SevenNet-0 (machine-learned potential) gives SrCaCr2Bi4 (P4mm) (remark: not the ground state) a Hill-averaged shear modulus GH of 12.11 GPa, a Hill-averaged Young's modulus of 32.23 GPa, a C11 of 53.38 GPa, a C12 of 36.91 GPa, a C13 of 21.86 GPa and a C33 of 34.30 GPa.